When tetragonal Cu3PS4 (I-42m, no. 121) is calculated with HSE06 hybrid DFT, the net moment is 0.00 μB per atom.

We ran r2SCAN meta-GGA on the (001) surface of NaLaTa2O7 (I-4m2) and found that its surface energy is 0.57 J/m².